First-principles data

Crystal  System  Method  Remark  Result
neutral Rb atom interacting with a neutral Tl atom in vacuum  zero of energy at infinitely separated atoms, lowest electronic state obtained  scalar-relativistic CCSD(T)  not checked against measurements; lacks spin-orbit coupling, which matters here  two-body interaction energy at 3 Å separation -0.016 eV
neutral Ar atom interacting with a neutral Sb atom in vacuum  zero of energy at infinitely separated atoms, lowest electronic state obtained  scalar-relativistic Hartree-Fock  not checked against measurements  two-body interaction energy at 1.2 Å separation 80.84 eV; two-body interaction energy at 1.3 Å separation 56.57 eV; two-body interaction energy at 1.4 Å separation 39.51 eV; two-body interaction energy at 1.5 Å separation 27.67 eV; two-body interaction energy at 1.6 Å separation 19.55 eV; two-body interaction energy at 1.8 Å separation 10.23 eV
neutral Cd atom interacting with a neutral Hg atom in vacuum  zero of energy at infinitely separated atoms, lowest electronic state obtained  scalar-relativistic r2SCAN  not checked against measurements  two-body interaction energy at 1.5 Å separation 40.90 eV; two-body interaction energy at 1.6 Å separation 27.04 eV; two-body interaction energy at 1.8 Å separation 11.73 eV; two-body interaction energy at 2 Å separation 5.045 eV; two-body interaction energy at 2.2 Å separation 2.116 eV; two-body interaction energy at 2.4 Å separation 0.832 eV
an isolated pair of neutral N atoms  lowest electronic state found, relative to the separate atoms  scalar-relativistic PBE0  not checked against measurements  two-body interaction energy at 0.6 Å separation 63.17 eV; two-body interaction energy at 0.7 Å separation 23.91 eV; two-body interaction energy at 0.8 Å separation 4.096 eV; two-body interaction energy at 0.9 Å separation -5.259 eV; two-body interaction energy at 1 Å separation -8.999 eV
neutral Ca atom interacting with a neutral Cu atom in vacuum  zero of energy at infinitely separated atoms, lowest electronic state obtained  scalar-relativistic ωB97M-V  not checked against measurements  two-body interaction energy at 1.1 Å separation 47.02 eV; two-body interaction energy at 1.2 Å separation 30.04 eV; two-body interaction energy at 1.3 Å separation 19.30 eV; two-body interaction energy at 1.4 Å separation 12.56 eV; two-body interaction energy at 1.5 Å separation 8.255 eV; two-body interaction energy at 1.6 Å separation 5.408 eV
neutral O atom interacting with a neutral Rh atom in vacuum  zero of energy at infinitely separated atoms, lowest electronic state obtained  scalar-relativistic ωB97M-V  not checked against measurements  two-body interaction energy at 1 Å separation 36.85 eV; two-body interaction energy at 1.1 Å separation 19.71 eV; two-body interaction energy at 1.2 Å separation 9.037 eV; two-body interaction energy at 1.3 Å separation 2.559 eV; two-body interaction energy at 1.4 Å separation -1.157 eV; two-body interaction energy at 1.5 Å separation -3.111 eV
an isolated pair of neutral Ti and Ta atoms  lowest electronic state found, relative to the separate atoms  scalar-relativistic PBE0  not checked against measurements; lacks spin-orbit coupling, which matters here  two-body interaction energy at 1 Å separation 127.5 eV; two-body interaction energy at 1.1 Å separation 77.44 eV; two-body interaction energy at 1.2 Å separation 46.26 eV; two-body interaction energy at 1.3 Å separation 26.75 eV; two-body interaction energy at 1.4 Å separation 14.64 eV; two-body interaction energy at 1.5 Å separation 7.216 eV
neutral Ag atom interacting with a neutral Ir atom in vacuum  zero of energy at infinitely separated atoms, lowest electronic state obtained  scalar-relativistic MP2  not checked against measurements; lacks spin-orbit coupling, which matters here  two-body interaction energy at 1.1 Å separation 169.0 eV; two-body interaction energy at 1.2 Å separation 108.3 eV; two-body interaction energy at 1.3 Å separation 69.33 eV; two-body interaction energy at 1.4 Å separation 43.91 eV; two-body interaction energy at 1.5 Å separation 27.57 eV; two-body interaction energy at 1.6 Å separation 17.09 eV
an isolated pair of neutral Cu and Sn atoms  lowest electronic state found, relative to the separate atoms  scalar-relativistic PBE0  not checked against measurements  two-body interaction energy at 0.7 Å separation 666.8 eV; two-body interaction energy at 0.8 Å separation 409.1 eV; two-body interaction energy at 0.9 Å separation 257.8 eV; two-body interaction energy at 1 Å separation 162.2 eV; two-body interaction energy at 1.1 Å separation 100.4 eV; two-body interaction energy at 1.2 Å separation 62.34 eV
neutral Co atom interacting with a neutral Nb atom in vacuum  zero of energy at infinitely separated atoms, lowest electronic state obtained  scalar-relativistic MP2  not checked against measurements  two-body interaction energy at 0.7 Å separation 530.1 eV; two-body interaction energy at 0.8 Å separation 291.3 eV; two-body interaction energy at 0.9 Å separation 165.4 eV; two-body interaction energy at 1 Å separation 95.13 eV; two-body interaction energy at 1.1 Å separation 53.63 eV
an isolated pair of neutral Na and Cl atoms  lowest electronic state found, relative to the separate atoms  scalar-relativistic CCSD(T)  not checked against measurements  two-body interaction energy at 0.9 Å separation 68.18 eV; two-body interaction energy at 1 Å separation 46.26 eV; two-body interaction energy at 1.1 Å separation 32.38 eV; two-body interaction energy at 1.2 Å separation 22.79 eV; two-body interaction energy at 1.3 Å separation 15.51 eV; two-body interaction energy at 1.4 Å separation 9.791 eV
an isolated pair of neutral Ge and Se atoms  lowest electronic state found, relative to the separate atoms  scalar-relativistic CCSD(T)  not checked against measurements  two-body interaction energy at 0.7 Å separation 554.5 eV; two-body interaction energy at 0.8 Å separation 313.0 eV; two-body interaction energy at 0.9 Å separation 185.4 eV; two-body interaction energy at 1 Å separation 114.3 eV; two-body interaction energy at 1.1 Å separation 72.04 eV; two-body interaction energy at 1.2 Å separation 45.31 eV
an isolated pair of neutral Sc and Mo atoms  lowest electronic state found, relative to the separate atoms  scalar-relativistic LDA  not checked against measurements  two-body interaction energy at 2 Å separation -3.554 eV
neutral Li atom interacting with a neutral Pt atom in vacuum  zero of energy at infinitely separated atoms, lowest electronic state obtained  scalar-relativistic PBE0  not checked against measurements; lacks spin-orbit coupling, which matters here  two-body interaction energy at 0.7 Å separation 123.9 eV; two-body interaction energy at 0.8 Å separation 74.10 eV; two-body interaction energy at 0.9 Å separation 44.65 eV; two-body interaction energy at 1 Å separation 26.95 eV; two-body interaction energy at 1.1 Å separation 16.22 eV; two-body interaction energy at 1.2 Å separation 9.663 eV
neutral Be atom interacting with a neutral Bi atom in vacuum  zero of energy at infinitely separated atoms, lowest electronic state obtained  scalar-relativistic LDA  not checked against measurements  two-body interaction energy at 0.45 Å separation 776.0 eV; two-body interaction energy at 0.5 Å separation 580.0 eV; two-body interaction energy at 0.6 Å separation 340.9 eV; two-body interaction energy at 0.7 Å separation 205.2 eV
neutral Rb atom interacting with a neutral Sb atom in vacuum  zero of energy at infinitely separated atoms, lowest electronic state obtained  scalar-relativistic MP2  not checked against measurements  two-body interaction energy at 0.9 Å separation 363.6 eV; two-body interaction energy at 1 Å separation 236.0 eV; two-body interaction energy at 1.1 Å separation 158.6 eV; two-body interaction energy at 1.2 Å separation 108.9 eV; two-body interaction energy at 1.3 Å separation 75.56 eV; two-body interaction energy at 1.4 Å separation 52.58 eV
neutral S atom interacting with a neutral Co atom in vacuum  zero of energy at infinitely separated atoms, lowest electronic state obtained  scalar-relativistic ωB97M-V  not checked against measurements  two-body interaction energy at 1.8 Å separation -2.824 eV
neutral Cl atom interacting with a neutral Pd atom in vacuum  zero of energy at infinitely separated atoms, lowest electronic state obtained  scalar-relativistic PBE0  not checked against measurements  two-body interaction energy at 0.6 Å separation 814.0 eV; two-body interaction energy at 0.7 Å separation 492.3 eV; two-body interaction energy at 0.8 Å separation 292.5 eV; two-body interaction energy at 0.9 Å separation 173.9 eV; two-body interaction energy at 1 Å separation 105.6 eV; two-body interaction energy at 1.1 Å separation 65.61 eV
neutral F atom interacting with a neutral Mg atom in vacuum  zero of energy at infinitely separated atoms, lowest electronic state obtained  scalar-relativistic Hartree-Fock  not checked against measurements  two-body interaction energy at 0.4 Å separation 542.1 eV; two-body interaction energy at 0.45 Å separation 389.5 eV; two-body interaction energy at 0.5 Å separation 286.8 eV; two-body interaction energy at 0.6 Å separation 167.3 eV; two-body interaction energy at 0.7 Å separation 107.7 eV; two-body interaction energy at 0.8 Å separation 75.27 eV
an isolated pair of neutral H and Ta atoms  lowest electronic state found, relative to the separate atoms  scalar-relativistic ωB97M-V  not checked against measurements; lacks spin-orbit coupling, which matters here  two-body interaction energy at 1 Å separation 8.290 eV; two-body interaction energy at 1.1 Å separation 4.205 eV; two-body interaction energy at 1.2 Å separation 1.550 eV; two-body interaction energy at 1.3 Å separation -0.158 eV; two-body interaction energy at 1.4 Å separation -1.290 eV
neutral Ar atom interacting with a neutral Au atom in vacuum  zero of energy at infinitely separated atoms, lowest electronic state obtained  scalar-relativistic ωB97M-V  not checked against measurements  two-body interaction energy at 1.3 Å separation 42.58 eV; two-body interaction energy at 1.4 Å separation 28.18 eV; two-body interaction energy at 1.5 Å separation 18.62 eV; two-body interaction energy at 1.6 Å separation 12.28 eV; two-body interaction energy at 1.8 Å separation 5.367 eV; two-body interaction energy at 2 Å separation 2.410 eV
neutral Cd atom interacting with a neutral In atom in vacuum  zero of energy at infinitely separated atoms, lowest electronic state obtained  scalar-relativistic r2SCAN  not checked against measurements  two-body interaction energy at 2.4 Å separation 0.257 eV; two-body interaction energy at 2.6 Å separation -0.207 eV; two-body interaction energy at 2.8 Å separation -0.368 eV
neutral Ne atom interacting with a neutral Ti atom in vacuum  zero of energy at infinitely separated atoms, lowest electronic state obtained  scalar-relativistic MP2  not checked against measurements  two-body interaction energy at 2.6 Å separation 0.278 eV; two-body interaction energy at 2.8 Å separation 0.185 eV
neutral B atom interacting with a neutral Tc atom in vacuum  zero of energy at infinitely separated atoms, lowest electronic state obtained  scalar-relativistic CCSD(T)  not checked against measurements  two-body interaction energy at 1.5 Å separation -2.205 eV
an isolated pair of neutral Rb and Bi atoms  lowest electronic state found, relative to the separate atoms  scalar-relativistic PBE0  not checked against measurements  two-body interaction energy at 0.35 Å separation 10434.6 eV; two-body interaction energy at 0.4 Å separation 7206.3 eV; two-body interaction energy at 0.45 Å separation 5066.9 eV; two-body interaction energy at 0.5 Å separation 3624.6 eV; two-body interaction energy at 0.6 Å separation 1994.4 eV; two-body interaction energy at 0.7 Å separation 1180.3 eV
neutral Y atom interacting with a neutral Tc atom in vacuum  zero of energy at infinitely separated atoms, lowest electronic state obtained  scalar-relativistic CCSD(T)  not checked against measurements  two-body interaction energy at 1.6 Å separation 5.963 eV
an isolated pair of neutral Be and Nb atoms  lowest electronic state found, relative to the separate atoms  scalar-relativistic PBE0  not checked against measurements  two-body interaction energy at 1.4 Å separation 5.916 eV; two-body interaction energy at 1.5 Å separation 3.905 eV; two-body interaction energy at 1.6 Å separation 2.561 eV; two-body interaction energy at 1.8 Å separation 0.495 eV; two-body interaction energy at 2 Å separation -0.580 eV; two-body interaction energy at 2.2 Å separation -0.939 eV
neutral Rb atom interacting with a neutral Ta atom in vacuum  zero of energy at infinitely separated atoms, lowest electronic state obtained  scalar-relativistic PBE0  not checked against measurements; lacks spin-orbit coupling, which matters here  two-body interaction energy at 1.8 Å separation 8.771 eV; two-body interaction energy at 2 Å separation 3.967 eV; two-body interaction energy at 2.2 Å separation 1.811 eV; two-body interaction energy at 2.4 Å separation 0.652 eV; two-body interaction energy at 2.6 Å separation -0.047 eV; two-body interaction energy at 2.8 Å separation -0.448 eV
an isolated pair of neutral K and Te atoms  lowest electronic state found, relative to the separate atoms  scalar-relativistic MP2  not checked against measurements  two-body interaction energy at 0.6 Å separation 1020.9 eV; two-body interaction energy at 0.7 Å separation 609.3 eV; two-body interaction energy at 0.8 Å separation 386.4 eV; two-body interaction energy at 0.9 Å separation 257.5 eV; two-body interaction energy at 1 Å separation 176.4 eV; two-body interaction energy at 1.1 Å separation 122.3 eV
neutral S atom interacting with a neutral Lu atom in vacuum  zero of energy at infinitely separated atoms, lowest electronic state obtained  scalar-relativistic PBE0  not checked against measurements  two-body interaction energy at 0.25 Å separation 10553.3 eV; two-body interaction energy at 0.3 Å separation 6694.7 eV; two-body interaction energy at 0.35 Å separation 4469.4 eV; two-body interaction energy at 0.4 Å separation 3099.5 eV; two-body interaction energy at 0.45 Å separation 2198.1 eV; two-body interaction energy at 0.5 Å separation 1578.2 eV
neutral Ca atom interacting with a neutral Mo atom in vacuum  zero of energy at infinitely separated atoms, lowest electronic state obtained  scalar-relativistic PBE0  not checked against measurements  two-body interaction energy at 2 Å separation 1.958 eV; two-body interaction energy at 2.2 Å separation 0.981 eV; two-body interaction energy at 2.4 Å separation 0.507 eV; two-body interaction energy at 2.6 Å separation 0.057 eV; two-body interaction energy at 2.8 Å separation -0.330 eV
neutral Al atom interacting with a neutral Sr atom in vacuum  zero of energy at infinitely separated atoms, lowest electronic state obtained  scalar-relativistic Hartree-Fock  not checked against measurements  two-body interaction energy at 0.2 Å separation 9337.8 eV; two-body interaction energy at 0.25 Å separation 5802.8 eV; two-body interaction energy at 0.3 Å separation 3780.2 eV; two-body interaction energy at 0.35 Å separation 2588.1 eV; two-body interaction energy at 0.4 Å separation 1854.6 eV; two-body interaction energy at 0.45 Å separation 1377.3 eV